First-principles data

We ran MS-PBEl on Ga2SeSTe in Cc (remark: doubtful: it includes the strain energy of another functional's geometry) and found that its energy of formation is -0.5 eV/atom.